First-principles data

Formula & Symmetry & System & Method & Nearest-neighbor Pt-Se distance (charge state -2) [Å] & Platinum displacement from the lattice site in the -2 charge state [Å] \\
\hline
ordered Mg0.25Zn0.75Se & P-43m, #215 & platinum replacing zinc, chemically ordered alloy & HSE & 2.41 & 1.07 \\